Heusler TiCo2Sn in Fm-3m, (110) surface, 8.5 Å film by GGA-PBEsol → surface energy σ 1.8 J/m²
ordered W0.5Mo0.5N (11-20) surface in P3m1, t_film = 4.4 Å by GGA-PBEsol (remark: doubtful: it includes the strain energy of another functional's geometry) → surface energy σ 1.7 J/m²
Hf2Au (1 1 0) surface in I4/mmm, t_film = 4.5 Å by PET-MAD-S 1.6 (machine-learned potential) → surface energy σ 2.0 J/m²
tetragonal hafnia (1 0 0) surface, t_film = 5.3 Å by GGA-PBEsol → surface energy σ 1.9 J/m²
cubic sodium bismuthide (1 1 0) surface, t_film = 10.8 Å by PBEsol+D3(BJ) (remark: doubtful: it includes the strain energy of another functional's geometry) → surface energy σ 0.6 J/m²
L12 HfRh3 (1 1 1) surface, t_film = 6.8 Å by GGA-PBE → surface energy σ 2.2 J/m²
Ge2BiSbTe5 in Cm, (010) surface, 9.3 Å film by MACE-MPA-0 (machine-learned potential) → surface energy σ 0.1 J/m²
Hf2ZrCN2 (10-10) surface in P-3m1, t_film = 11.2 Å by GGA-PBEsol → surface energy σ 3.1 J/m²
ordered NbAs0.75P0.25 (0 1 0) surface in Cm, t_film = 5.1 Å by r²SCAN → surface energy σ 2.5 J/m²
Te in P3121, (0001) surface, 11.9 Å film by GGA-PBEsol (remark: doubtful) → surface energy σ 0.3 J/m²
WGeSi (1 0 0) surface in I4mm, t_film = 6.6 Å by PET-MAD-S 1.6 (machine-learned potential) → surface energy σ 2.5 J/m²
SrZrAl2Ge2 (0 1 0) surface in Imm2, t_film = 4.2 Å by GGA-PBE → surface energy σ 0.8 J/m²
Ag2CdSn (0 1 0) surface in P2_1/m, t_film = 9.6 Å by PET-MAD-S 1.6 (machine-learned potential) → surface energy σ 0.6 J/m²
theta-Al2Cu in I4/mcm, (101) surface, 3.8 Å film by GGA-PBEsol (remark: doubtful: it includes the strain energy of another functional's geometry) → surface energy σ 1.5 J/m²
rock-salt zirconium carbide (1 1 0) surface in Fm-3m, t_film = 5.0 Å by GGA-PBE → surface energy σ 3.3 J/m² [experiment: ZrC (Fm-3m): mean surface energy = 0.9 J/m²]
IrPtGe2 (1 0 0) surface in Pmn2_1, t_film = 3.7 Å by rev-vdW-DF2 (remark: doubtful: it includes the strain energy of another functional's geometry) → surface energy σ 1.2 J/m²
Zr2TiN3 in I4/mmm, (001) surface, 20.3 Å film by GGA-PBE → surface energy σ 1.1 J/m²
ordered Mg0.5Cd0.5Se (1 1 0) surface in I-42d, t_film = 12.7 Å by GGA-PBE (remark: doubtful: it includes the strain energy of another functional's geometry) → surface energy σ 0.4 J/m²
YTi2Ga4 (1 0 1) surface in I4/mmm, t_film = 12.5 Å by r²SCAN (remark: doubtful: it includes the strain energy of another functional's geometry) → surface energy σ 1.5 J/m²
TaCo2Ag (1 1 0) surface in Fm-3m, t_film = 6.4 Å by GGA-PBE → surface energy σ 2.0 J/m²
B20 CoSi in P213, (001) surface, 6.6 Å film by GGA-PBE (remark: doubtful: it includes the strain energy of another functional's geometry) → surface energy σ 1.9 J/m²
hcp ruthenium (0001) surface, t_film = 6.4 Å by GGA-PBE (remark: doubtful: it includes the strain energy of another functional's geometry) → surface energy σ 2.5 J/m²
Ba2ZnO3 (0 0 1) surface in C2/c, t_film = 6.2 Å by revTPSS (remark: doubtful: it includes the strain energy of another functional's geometry) → surface energy σ 0.8 J/m²
HfZrCN (1 1 0) surface in P4/mmm, t_film = 9.2 Å by RPBE (remark: doubtful: it includes the strain energy of another functional's geometry) → surface energy σ 1.2 J/m²